First-principles data

a-InGaO (In:Ga = 1:1), O atom (bonded to 1 In and 2 Ga; 3.96 Å from the defect) at interstitial H (charge +1; as a hydroxyl; nearest metals Ga at 2.3 Å, Ga at 2.5 Å, In at 2.7 Å, In at 2.8 Å and Ga at 3.3 Å) | LAK on r2SCAN geometries (remark: such values missed their lab check; a learned potential made the glass; includes a lasting rearrangement of the glass) | ¹⁷O NMR quadrupolar coupling parameter C_Q: 4.34 MHz
a-GaZnO (Ga:Zn = 1:5), O atom (bonded to 4 Zn at 1.89 to 2.04 Å), defect-free, melt-quenched sample 4 | LAK on r2SCAN geometries (remark: such values missed their lab check; a learned potential made the glass) | ¹⁷O NMR quadrupolar coupling parameter C_Q: 1.83 MHz
a-GaZnO (Ga:Zn = 2:1), O atom (bonded to 2 Ga and 1 Zn at 1.82 to 1.92 Å), defect-free, melt-quenched sample 8 | LAK on r2SCAN geometries (remark: such values missed their lab check; a learned potential made the glass) | ¹⁷O NMR quadrupolar coupling parameter C_Q: 4.85 MHz
amorphous In-Zn oxide (In:Zn = 1:2), O atom (bonded to 1 In and 3 Zn; 2.98 Å from the defect) at an O vacancy holding two H (charge 0; as two H on metals; the missing O was bonded to 2 In and 2 Zn; nearest metals In at 2.1 Å, Zn at 2.2 Å, Zn at 2.4 Å, In at 2.8 Å and Zn at 3.0 Å) | r²SCAN (remark: such values missed their lab check; a learned potential made the glass; includes a lasting rearrangement of the glass) | ¹⁷O NMR quadrupolar coupling parameter C_Q: -2.31 MHz | EFG asymmetry parameter η: 0.44
a-InGaO (In:Ga = 1:2), O atom (bonded to 1 In and 2 Ga at 1.83 to 2.23 Å), defect-free, melt-quenched sample 8 | LAK on r2SCAN geometries (remark: such values missed their lab check; a learned potential made the glass) | ¹⁷O NMR quadrupolar coupling parameter C_Q: -3.46 MHz
non-crystalline In–Ga–Zn oxide with [In]:[Ga]:[Zn] = 5:1:6, O atom (bonded to 1 In and 3 Zn; 3.27 Å from the defect) at interstitial H (charge -1; as H on metal; nearest metals Zn at 1.6 Å, In at 2.0 Å, In at 3.3 Å, In at 3.3 Å and Zn at 3.4 Å) | LAK on r2SCAN geometries (remark: such values missed their lab check; a learned potential made the glass; usually not the lowest form at this charge) | ¹⁷O NMR quadrupolar coupling parameter C_Q: 2.01 MHz
a-GaZnO (Ga:Zn = 1:1), O atom (bonded to 1 Ga and 2 Zn at 1.82 to 1.95 Å) (the highest in coupling of 3 such), defect-free, melt-quenched sample 5 | r2SCAN with semicore states (remark: such values missed their lab check; a learned potential made the glass) | ¹⁷O NMR quadrupolar coupling parameter C_Q: 4.97 MHz
amorphous In-Zn oxide (In:Zn = 1:3), O atom (bonded to 2 In and 2 Zn; 3.28 Å from the defect) at an O vacancy with one H 2.2 Å away (charge -1; as H on metal; the missing O was bonded to 1 In and 3 Zn; the metals nearest to the vacant site are Zn at 1.6 Å, In at 1.9 Å, Zn at 2.1 Å, Zn at 2.2 Å and Zn at 3.2 Å) | r²SCAN (remark: such values missed their lab check; a learned potential made the glass; the structure isn't a minimum in HSE06; it may ionize in a larger cell; metals trap two of the electrons, and in HSE06 such forms are almost never as stable as charge +1) | ¹⁷O NMR quadrupolar coupling parameter C_Q: 2.34 MHz | EFG asymmetry parameter η: 0.85
non-crystalline In–Ga–Zn oxide with [In]:[Ga]:[Zn] = 2:1:3, O atom (bonded to 1 In and 3 Zn; 3.34 Å from the defect) at an O vacancy (charge 0; the missing O was bonded to 2 In, 1 Ga and 1 Zn; nearest metals In at 1.7 Å, Zn at 1.9 Å, Ga at 2.1 Å, In at 2.7 Å and Zn at 3.7 Å) | r²SCAN (remark: such values missed their lab check; a learned potential made the glass) | ¹⁷O NMR quadrupolar coupling parameter C_Q: 1.59 MHz | EFG asymmetry parameter η: 0.68
amorphous In-Ga-Zn oxide (In:Ga:Zn = 2:1:1), O atom (bonded to 2 In and 2 Zn; 3.05 Å from the defect) at an O vacancy (charge 0; the missing O was bonded to 3 In and 1 Zn; nearest metals In at 1.8 Å, Zn at 2.1 Å, In at 2.3 Å, In at 2.3 Å and Ga at 3.3 Å) | HSE06 on r2SCAN geometries (remark: such values missed their lab check; a learned potential made the glass; the sign means little, as η is near 1) | ¹⁷O NMR quadrupolar coupling parameter C_Q: -2.37 MHz
amorphous In-Ga-Zn oxide (In:Ga:Zn = 3:2:1), O atom (bonded to 2 In, 1 Ga and 1 Zn at 1.91 to 2.40 Å), defect-free, quenched sample 3 | LAK on r2SCAN geometries (remark: such values missed their lab check; a learned potential made the glass) | ¹⁷O NMR quadrupolar coupling parameter C_Q: 4.12 MHz
a-InZnO (In:Zn = 5:1), O atom (bonded to 3 In and 1 Zn; 3.93 Å from the defect) at an O vacancy holding one H (charge +1; as H on metal; the missing O was bonded to 4 In; nearest metals In at 2.0 Å, In at 2.4 Å, In at 2.4 Å, In at 2.9 Å and In at 3.4 Å) | LAK on r2SCAN geometries (remark: such values missed their lab check; a learned potential made the glass) | ¹⁷O NMR quadrupolar coupling parameter C_Q: -1.55 MHz
amorphous InGaZnO4 (cooled at 3 K/ps), O atom (bonded to 1 In, 1 Ga and 1 Zn; 2.60 Å from the defect) at an O vacancy with one H 3.7 Å away (charge -1; as H on metal; the missing O was bonded to 1 In, 1 Ga and 2 Zn; the metals nearest to the vacant site are Ga at 1.2 Å, Ga at 1.7 Å, Ga at 2.8 Å, Zn at 3.0 Å and In at 3.3 Å) | r²SCAN (remark: such values missed their lab check; a learned potential made the glass; it may ionize in a larger cell; metals trap two of the electrons, and in HSE06 such forms are almost never as stable as charge +1; the sign means little, as η is near 1) | ¹⁷O NMR quadrupolar coupling parameter C_Q: 4.53 MHz | EFG asymmetry parameter η: 0.99
a-InZnO (In:Zn = 2:1), O atom (bonded to 2 In and 2 Zn at 2.00 to 2.23 Å), defect-free, melt-quenched sample 7 | r2SCAN with semicore states (remark: such values missed their lab check; a learned potential made the glass) | ¹⁷O NMR quadrupolar coupling parameter C_Q: -2.61 MHz
non-crystalline In–Ga–Zn oxide with [In]:[Ga]:[Zn] = 3:1:1, O atom (bonded to 3 In and 1 Ga at 2.08 to 2.28 Å), defect-free, melt-quenched sample 5 | LAK on r2SCAN geometries (remark: such values missed their lab check; a learned potential made the glass) | ¹⁷O NMR quadrupolar coupling parameter C_Q: 1.89 MHz
a-GaZnO (Ga:Zn = 5:1), O atom (bonded to 2 Ga and 1 Zn at 1.85 to 2.05 Å), defect-free, melt-quenched sample 6 | r2SCAN with semicore states (remark: such values missed their lab check; a learned potential made the glass) | ¹⁷O NMR quadrupolar coupling parameter C_Q: 5.11 MHz
a-In2O3, O atom (bonded to 4 In; 3.36 Å from the defect) (the higher in coupling of 2 such) at an O vacancy with one H 2.1 Å away (charge -1; as H on metal; the missing O was bonded to 3 In; the metals nearest to the vacant site are In at 1.6 Å, In at 1.8 Å, In at 2.1 Å, In at 3.6 Å and In at 3.8 Å) | r²SCAN (remark: such values missed their lab check; a learned potential made the glass; it may ionize in a larger cell; metals trap two of the electrons, and in HSE06 such forms are almost never as stable as charge +1) | ¹⁷O NMR quadrupolar coupling parameter C_Q: -0.91 MHz | EFG asymmetry parameter η: 0.83
non-crystalline In–Ga–Zn oxide with [In]:[Ga]:[Zn] = 2:3:1, O atom (bonded to 3 Ga; 2.81 Å from the defect) at an O vacancy holding two H (charge +2; as one H on metal and a hydroxyl; the missing O was bonded to 1 In and 2 Ga; nearest metals Ga at 1.9 Å, In at 1.9 Å, Ga at 3.1 Å, Ga at 3.2 Å and Ga at 3.6 Å) | LAK on r2SCAN geometries (remark: such values missed their lab check; a learned potential made the glass; includes a lasting rearrangement of the glass) | ¹⁷O NMR quadrupolar coupling parameter C_Q: -1.95 MHz
amorphous In-Ga-Zn oxide (In:Ga:Zn = 1:3:6), O atom (bonded to 1 In, 1 Ga and 1 Zn; to 1 In, 1 Ga and 2 Zn without the defect; 2.28 Å from the defect) at an O vacancy holding one H (charge +1; as H on metal; the missing O was bonded to 1 In, 1 Ga and 2 Zn; nearest metals Zn at 1.9 Å, Zn at 2.0 Å, Ga at 2.4 Å, In at 2.4 Å and Zn at 2.9 Å) | r²SCAN (remark: such values missed their lab check; a learned potential made the glass) | ¹⁷O NMR quadrupolar coupling parameter C_Q: 5.17 MHz | EFG asymmetry parameter η: 0.43
a-InZnO (In:Zn = 1:5), O atom (bonded to 1 In and 3 Zn; 3.49 Å from the defect) at an O vacancy holding one H (charge +1; as H on metal; the missing O was bonded to 2 In and 2 Zn; nearest metals Zn at 2.0 Å, In at 2.2 Å, Zn at 2.3 Å, In at 2.4 Å and In at 2.8 Å) | LAK on r2SCAN geometries (remark: such values missed their lab check; a learned potential made the glass) | ¹⁷O NMR quadrupolar coupling parameter C_Q: 3.01 MHz
non-crystalline In–Ga–Zn oxide with [In]:[Ga]:[Zn] = 1:3:2, O atom (bonded to 1 In, 2 Ga and 1 Zn; 2.63 Å from the defect) at an O vacancy (charge 0; the missing O was bonded to 1 In, 1 Ga and 2 Zn; nearest metals In at 1.5 Å, Zn at 1.8 Å, Ga at 2.0 Å, Zn at 2.5 Å and Ga at 3.6 Å) | r²SCAN (remark: such values missed their lab check; a learned potential made the glass) | ¹⁷O NMR quadrupolar coupling parameter C_Q: -2.89 MHz | EFG asymmetry parameter η: 0.25
non-crystalline In–Ga–Zn oxide with [In]:[Ga]:[Zn] = 5:1:3, O atom (bonded to 2 In and 2 Zn; 3.97 Å from the defect) at an O vacancy (charge +2; the missing O was bonded to 3 In and 1 Zn; nearest metals Zn at 2.1 Å, In at 2.5 Å, In at 2.6 Å, In at 2.8 Å and Zn at 3.1 Å) | LAK on r2SCAN geometries (remark: such values missed their lab check; a learned potential made the glass; includes a lasting rearrangement of the glass) | ¹⁷O NMR quadrupolar coupling parameter C_Q: -1.32 MHz
non-crystalline In–Ga–Zn oxide with [In]:[Ga]:[Zn] = 1:4:1, O atom (bonded to 3 Ga at 1.85 to 1.98 Å), defect-free, melt-quenched sample 8 | LAK on r2SCAN geometries (remark: such values missed their lab check; a learned potential made the glass) | ¹⁷O NMR quadrupolar coupling parameter C_Q: 5.73 MHz
non-crystalline In–Ga–Zn oxide with [In]:[Ga]:[Zn] = 1:1:2, O atom (bonded to 3 In and 1 Ga at 1.89 to 2.39 Å), defect-free, melt-quenched sample 7 | LAK on r2SCAN geometries (remark: such values missed their lab check; a learned potential made the glass) | ¹⁷O NMR quadrupolar coupling parameter C_Q: 2.02 MHz